{"formula": "wurtzite CoO(0001) with 5.7 bridging OH per nm² (a model of cobalt's native oxide) versus amorphous SiO2 with 4.1 OH per nm²", "case": "initial uptake of tetrakis(ethylmethylamido)hafnium with no inhibitor, precursor at 10 Pa", "xc": "transition-state theory on r2SCAN+rVV10 (no better than guessing on published processes)", "remark": "this method missed its lab check on sticking probabilities; first steps on ideal surfaces, not a film's selectivity; one patch of a glass that a learned potential made; the slab has a lower form; this approach missed its lab check on selectivity; uptake on SiO2 may be too high", "decimal log of the ratio of uptake rates on oxidized Co and on SiO2 at 150 °C": 0.0, "decimal log of the ratio of uptake rates on oxidized Co and on SiO2 at 250 °C": 0.0, "decimal log of the ratio of uptake rates on oxidized Co and on SiO2 at 350 °C": 0.0}